Computed values

HSE06 + spin-orbit coupling run on Ba5Ta2O9(O2) (C2/c), free holes finished: 900 K Seebeck coefficient when doped to 1e+18 carriers per cubic centimeter = 727 uV/K, 900 K Seebeck coefficient when doped to 1e+19 carriers per cubic centimeter = 529 uV/K, 900 K Seebeck coefficient when doped to 1e+20 carriers per cubic centimeter = 330 uV/K, 900 K Seebeck coefficient when doped to 1e+21 carriers per cubic centimeter = 123 uV/K
r2SCAN+U+rVV10 run on Ag3Mn2Cl8 (C2/m) finished: total magnetic moment per atom = 0.69 μB per atom
r2SCAN meta-GGA run on Sc2Ir2O7 (Fd-3m) finished: DOS at EF with SOC = 0.29 per eV per atom
r2SCAN+rVV10 run on Cu3TaTe4(100) (P-43m) grown on AlP(100) (F-43m) finished: work of interfacial separation = 0.59 J/m², potential step due to the interface dipole = -0.46 eV
r2SCAN meta-GGA run on γ-MnO2 (C2/m) finished: Weiss temperature θW = -170 K; vs measured: MnO2 (phase not stated): Curie-Weiss temperature -480 K
r2SCAN + spin-orbit coupling run on CrPd5As (P4/mmm) finished: m_orb(Cr) for M ∥ c = 0.022 μB, Cr orbital moment for magnetization along the a axis = 0.025 μB
r2SCAN meta-GGA run on AuS (C2/c), 197Au Mössbauer spectrum finished: electric quadrupole splitting at the gold nucleus = -3.71 mm/s, Vzz(Au) = -31.6 ×10²¹ V/m², asymmetry parameter η of the Au EFG tensor = 0.82
r2SCAN + spin-orbit coupling run on Fe7Co (C2/m) finished: magnetocrystalline anisotropy K = 0.29 MJ/m³, E_MCA = 0.021 meV per magnetic atom, anisotropy field Ba = 0.28 T, magnetic hardness parameter κ = 0.24, theoretical maximum energy product = 512 kJ/m³
r2SCAN meta-GGA run on CaIrF6 (R-3), 193Ir Mössbauer spectrum finished: electric quadrupole splitting at the iridium nucleus = 7.10 mm/s, Vzz(Ir) = 46.0 ×10²¹ V/m², asymmetry parameter η of the Ir EFG tensor = 0.00
r2SCAN + spin-orbit coupling run on V5Se2S6 (C2/m) finished: magnetocrystalline anisotropy K = 0.10 MJ/m³, E_MCA = 0.031 meV per magnetic atom
r2SCAN + spin-orbit coupling run on WMo3Se4S4 (P3m1), electrons (remark: The undoped crystal's own electrons and holes change the coefficient by 10 μV/K or more up to 10¹⁸ per cm³ at 600 K and up to 10¹⁹ at 900 K, and the second set's often at heavier doping and lower temperature too. Those values hang on the gap, and on giving electrons and holes the same relaxation time. r2SCAN usually makes a gap too narrow. HSE06 gives these bands a gap of 0.90 eV) finished: maximum S²σ/τ at 300 K = 5.2 ×10¹⁰ W/(m K² s), maximum S²σ/τ at 600 K = 13 ×10¹⁰ W/(m K² s), maximum S²σ/τ at 900 K = 21 ×10¹⁰ W/(m K² s)
G0W0 from PBE run on wurtz-stannite Cu2MgSiS4, on the r2SCAN structure finished: calculated smallest direct band-gap energy Eg,dir = 3.16 eV; vs measured: band gap 3.2 eV (orthorhombic)
HSE06 + spin-orbit coupling run on La3Si3Cl2 (C2/m) finished: undoped conductivity-to-relaxation-time ratio in the second most conductive principal direction at 900 K = 49 ×10¹⁸ per Ω m s
r2SCAN + spin-orbit coupling run on TlHgAsS3 (Cmce), conduction-band electrons finished: maximum S²σ/τ at 300 K = 13 ×10¹⁰ W/(m K² s), maximum S²σ/τ at 600 K = 27 ×10¹⁰ W/(m K² s), maximum S²σ/τ at 900 K = 37 ×10¹⁰ W/(m K² s)
r2SCAN+rVV10 with HSE06 band edges run on ZnSe2(100) (Pa-3)/SiC(100) (F-43m) heterostructure finished: barrier height for holes going from ZnSe2 to SiC = 2.60 eV, barrier height for electrons going from SiC to ZnSe2 = 2.03 eV
r2SCAN+rVV10 run on LaY2Sb2 (P4/mbm) finished: number of 5d electrons per lanthanum atom in filled states = 2.4, lanthanum 5d band centre (filled states only, Fermi level at zero) = -1.77 eV, number of 4f electrons per lanthanum atom in filled states = 0.1, lanthanum 4f band centre (filled states only, Fermi level at zero) = -1.63 eV, number of 4d electrons per yttrium atom in filled states = 2.0, yttrium 4d band centre (filled states only, Fermi level at zero) = -2.21 eV
r2SCAN meta-GGA run on Pd3Pt2Au3 (Immm) finished: Vzz(Pt) = -5.31 ×10²¹ V/m², asymmetry parameter η of the Pt EFG tensor = 0.36
r2SCAN + spin-orbit coupling run on Hf4MnPd (P4/mmm) finished: Mn orbital moment for magnetization along the a axis = -0.039 μB
r2SCAN meta-GGA run on CoIn2/ZnO(10-10) Schottky contact finished: interface energy = 0.81 J/m²
r2SCAN + spin-orbit coupling run on CrMn2Co3 (Cmmm) finished: Cr orbital moment for magnetization along the b axis = 0.000 μB, Cr orbital moment for magnetization along the a axis = 0.003 μB
r2SCAN meta-GGA run on CaLaO(BO3) (Pnma), at 300 K finished: lattice contribution to the thermal conductivity parallel to a = 1.3 W/(m·K), κph ∥ b = 2.7 W/(m·K), phonon thermal conductivity parallel to c = 1.6 W/(m·K)
r2SCAN meta-GGA run on Mg6Ir2Pd (P-3m1), neutral point defect Vac_Mg, site 2d at 1/3 2/3 0.43, Mg-rich finished: formation energy before geometry optimization = 1.97 eV
r2SCAN with HSE06 band edges run on M'-LuTaO4 (P2/c), W on Ta's site finished: charge-state transition level (+/0) referenced to the VBM = 3.96 eV, charge-state transition level (+/0) under the CBM = 1.79 eV, charge-state transition level (0/−) referenced to the VBM = 4.79 eV, charge-state transition level (0/−) under the CBM = 0.96 eV
r2SCAN meta-GGA run on Cr2Ru5Ir (Amm2) finished: mean-field estimate of the ordering temperature = 1420 K, Weiss temperature θW = 1420 K, magnon energy bandwidth = 425 meV
r2SCAN meta-GGA run on AcCrOsO6 (P312), 189Os Mössbauer spectrum finished: Os quadrupole coupling constant = -11.38 mm/s, Vzz(Os) = -16.0 ×10²¹ V/m², asymmetry parameter η of the Os EFG tensor = 0.28
r2SCAN meta-GGA run on K4AuBi (C2/c), 197Au Mössbauer spectrum finished: electric quadrupole splitting at the gold nucleus = -2.49 mm/s, Vzz(Au) = -23.4 ×10²¹ V/m², asymmetry parameter η of the Au EFG tensor = 0.11
r2SCAN meta-GGA run on IrZnBi (I4/mmm) finished: Vzz(Ir) = -15.9 ×10²¹ V/m², asymmetry parameter η of the Ir EFG tensor = 0.00, magnitude of CQ(Ir) = 314 MHz, highest ν_NQR(Ir) = 157 MHz
r2SCAN+rVV10 run on MnAuTe2 (R-3m), 197Au Mössbauer spectrum finished: electric quadrupole splitting at the gold nucleus = -4.35 mm/s, Vzz(Au) = -41.0 ×10²¹ V/m², asymmetry parameter η of the Au EFG tensor = 0.00
r2SCAN+rVV10 run on RbIBr3 (Pmmn) finished: T_vis of a 10 nm film = 72 %
r2SCAN meta-GGA run on ErOs2Si2 (I4/mmm), 189Os Mössbauer spectrum finished: Os quadrupole coupling constant = 12.80 mm/s, Vzz(Os) = 18.0 ×10²¹ V/m², asymmetry parameter η of the Os EFG tensor = 0.00
r2SCAN meta-GGA run on MnFe2Al3 (Pmmm) finished: Vzz(Mn) = 5.56 ×10²¹ V/m², asymmetry parameter η of the Mn EFG tensor = 0.10, magnitude of CQ(Mn) = 44.4 MHz, highest ν_NQR(Mn) = 13.3 MHz, Vzz(Fe) = -2.19 ×10²¹ V/m², asymmetry parameter η of the Fe EFG tensor = 0.66
r2SCAN meta-GGA run on Pd2AuBi2 (P4/mbm) finished: magnitude of CQ(Au) = 249 MHz, highest ν_NQR(Au) = 124 MHz